Computed values

| Compound | Case | Functional | Ru–C bond distance in the adsorbate [angstrom] |
|---|---|---|---|
| Ru(acac)(CO) adsorbed on Ru(10-11) | acac: acetylacetonate | rev-vdW-DF2 | 1.95 |
| surface-bound Ru(CH3C(O)CC(CH3)O) on RuAl (100), Al-terminated | - | rev-vdW-DF2 | 2.16 |